Simulation summary

Task: estimate the r²SCAN+rVV10 result for the etch step (*Si)3Si(CH3) + HF(g) + H2O(g) → (*Si)2SiF(CH3) + *SiH + H2O(g) (HF breaking the Si-Si back bond, with H2O as the proton's relay) on CH3-terminated Si(111) (one CH3 per top-layer Si) (1.15 nm² cell) (remark: not checked against measurements).
Answer: energy change on co-adsorbing the two unreacted molecules (negative means bound) -0.70 eV, overall reaction energy (isolated reactants to isolated products) 0.08 eV, reaction energy before product desorption (relative to isolated reactants) -0.18 eV and desorption energy E_des of the volatile product 0.26 eV

Q: What does LAK on r²SCAN geometries give for an H atom (of a hydroxyl; nearest O at 0.991 and 1.74 Å; its O has Ga at 2.09 Å (which has 5 O), In at 2.11 Å (5 O), Zn at 2.23 Å (5 O)) at interstitial H (charge +1; as a hydroxyl; nearest metals In at 2.5 Å, Ga at 2.6 Å, Ga at 2.7 Å, Zn at 2.7 Å and In at 3.0 Å) in a-InGaZnO4 (remark: such values missed their lab check, which had only other elements; a learned potential made the glass)?
A: The ²H quadrupole coupling constant C_Q is 0.214 MHz and the EFG asymmetry parameter η is 0.07.